Calculated properties

Formula	Symmetry	System	Theory	Remark	Result
triclinic W2NiMgO8	P1, No. 1	-	r2SCAN+U	-	√⟨u_a²⟩ of Mg at 298 K 0.074 Å; square root of the b-axis mean-square displacement of Mg at 298 K 0.071 Å; √⟨u_c²⟩ of Mg at 298 K 0.087 Å; √⟨u_a²⟩ of Ni at 298 K 0.070 Å; square root of the b-axis mean-square displacement of Ni at 298 K 0.066 Å; √⟨u_c²⟩ of Ni at 298 K 0.074 Å
SrLaPt2Ga2	P-3m1	-	r2SCAN meta-GGA	-	electric field gradient (EFG) Vzz at platinum nuclei 30.9 ×10²¹ V/m²; Pt-site field-gradient asymmetry parameter 0.00
tetragonal GeSi3	P-4m2, No. 115	V_Ge defect	HSE06 hybrid DFT	-	transition level ε(-/0) measured from the VBM 0.71 eV; transition level ε(-/0) measured down from the CBM 0.22 eV; transition level ε(2-/-) measured from the VBM 0.91 eV; transition level ε(2-/-) measured down from the CBM 0.01 eV
monoclinic MoSmO4Cl	C2/m, No. 12	-	r2SCAN meta-GGA	-	one-dimensional rms displacement of Sm atoms at 0 K 0.033 Å; one-dimensional rms displacement of Mo atoms at 0 K 0.035 Å; one-dimensional rms displacement of O atoms at 0 K 0.066 Å; one-dimensional rms displacement of Cl atoms at 0 K 0.064 Å
monoclinic ZnNi3Fe	C2/m, No. 12	-	r2SCAN + spin-orbit coupling	-	orbital moment μL of Fe for spins parallel to the c axis 0.059 μB; orbital moment μL of Fe for b-axis magnetisation 0.054 μB
tetragonal Ni9MnNb2	P4/mmm, No. 123	-	r2SCAN + spin-orbit coupling	-	orbital moment μL of Mn for spins parallel to the c axis 0.015 μB; manganese orbital moment m_orb for S ∥ a 0.014 μB
monoclinic La5O2NS4	C2/m, No. 12	S_N defect, growth conditions most conducive to defect formation	r2SCAN with HSE06 band edges	further charges may be stable	E_form at the VBM (q = +1) -1.25 eV; E_form at the VBM (q = 0) 0.98 eV
zinc blende boron phosphide	-	V_P defect	HSE06 hybrid DFT	-	transition level ε(2-/-) measured from the VBM 1.32 eV; transition level ε(2-/-) measured down from the CBM 0.64 eV
Ba2Y2O5	C2/m	-	r2SCAN with HSE06 band edges	only lower bounds	p-type doping limit above the VBM 0.69 eV
HgFeCl2	C2/m	-	r2SCAN+U+rVV10	-	electric field gradient (EFG) Vzz at mercury nuclei 7.66 ×10²¹ V/m²; Hg-site field-gradient asymmetry parameter 0.17; absolute value of the nuclear quadrupole coupling constant of mercury 71.7 MHz; Hg NQR frequency ν_NQR (highest line) 36.0 MHz
monoclinic ReNa3Rb2O6	C2/m, No. 12	Mo_Re defect, growth conditions most conducive to defect formation	r2SCAN with HSE06 band edges	further charges may be stable	E_form at the VBM (q = +1) -0.21 eV; E_form at the VBM (q = 0) 1.27 eV; E_form at the VBM (q = -1) 2.89 eV
monoclinic Ga2Ag2TeSe3	C2, No. 5	-	r2SCAN+rVV10	-	√⟨u_a²⟩ of Te at 298 K 0.156 Å; square root of the b-axis mean-square displacement of Te at 298 K 0.119 Å; √⟨u_c²⟩ of Te at 298 K 0.127 Å; √⟨u_a²⟩ of Se at 298 K 0.126 Å; square root of the b-axis mean-square displacement of Se at 298 K 0.123 Å; √⟨u_c²⟩ of Se at 298 K 0.122 Å